{"compound": "orthorhombic WAs", "space_group": "No. 63", "system": "(001) plane strained biaxially by -3%", "method": "HSE", "average volume per atom [Å^3/atom]": 15.3}
{"compound": "tetragonal TiVO4", "space_group": "No. 119", "system": "(001) plane strained biaxially by -0.75%", "method": "GGA-PBEsol", "average volume per atom [Å^3/atom]": 10.9}
{"compound": "trigonal PdIr2Si2", "space_group": "No. 164", "method": "HSE", "ΔE_f [eV atom⁻¹]": -0.69}
{"compound": "tetragonal Li4RuO4", "space_group": "No. 87", "method": "HSE", "average volume per atom [Å^3/atom]": 10.1}
{"compound": "tetragonal CoSi4O10", "space_group": "No. 130", "method": "vdW-DF2", "magnetization M [μ_B/atom]": 0.20}
{"compound": "cubic Pt7Ni", "space_group": "No. 225", "method": "HSE", "remark": "doubtful; without LO-TO splitting", "ω_max(Γ) [1/cm]": 207}
{"compound": "BaLa2O2", "space_group": "I4/mmm", "system": "+1% biaxial strain in the (110) plane", "method": "AM05", "remark": "doubtful: it relaxed to a cell whose proportions differ from the given one's by over 8%", "theoretical energy band gap [eV]": 0.00}
{"compound": "rock-salt CdTe", "system": "+1.6% uniaxial strain parallel to [001]", "method": "DFT-LDA", "mean density of states in a window of roughly ±0.2 eV centred on E_F [states/eV per atom]": 0.508, "mean Fermi velocity ⟨v_F⟩ [10⁵ m/s]": 5.658}
{"compound": "monoclinic GeMnSe4", "space_group": "No. 12", "method": "rVV10", "average volume per atom [Å^3/atom]": 22.0}
{"compound": "langasite Ba3Fe3Si2TaO14", "system": "parallel spins", "method": "HSE", "maximum spin magnetic moment on a single atom [μ_B]": 4.153}
{"compound": "hexagonal Ni2SnSb", "space_group": "No. 187", "method": "GGA-PBEsol", "ΔE_f [eV atom⁻¹]": -0.34}
{"compound": "Y4SiO8", "space_group": "C2/m", "method": "HSE06@PBE", "theoretical energy band gap [eV]": 5.15}
{"compound": "Heusler MnCo2Si", "method": "GGA-PBEsol", "lattice constant a [Å]": 5.558, "crystal density [g/cm³]": 7.771, "⟨d_NN⟩ [Å]": 2.407, "min. Si–1NN distance [Å]": 2.407, "longest Si bond length in the first coordination shell [Å]": 2.407, "experiment": "a = 5.66 Å (L2_1)"}
{"compound": "monoclinic C14H24CoN2O15As4", "space_group": "No. 15", "system": "cell parameters taken from C14H24CoN2O15P4", "method": "LDA+U", "maximum spin magnetic moment on a single atom [μ_B]": 2.681}
{"compound": "tetragonal WNi5Al4", "space_group": "No. 123", "system": "(001) plane strained biaxially by +1.5%", "method": "r²SCAN", "average volume per atom [Å^3/atom]": 12.1}
{"compound": "ScBiS", "space_group": "P4/nmm", "method": "PET-OMat-S (machine-learned potential)", "average volume per atom [Å^3/atom]": 24.0}